Computed values

We ran HSE06 on r2SCAN geometries on an O atom (bonded to 3 In and 1 Ga at 1.91 to 2.27 Å) in melt-quenched amorphous InGaZnO4 (quench rate 270 K/ps) (quenched, defect-free, sample ID 6) (remark: such values missed their lab check; a learned potential made the glass; the sign means little, as η is near 1) and found that its ¹⁷O quadrupole coupling C_Q (eQV_zz/h) is -2.70 MHz.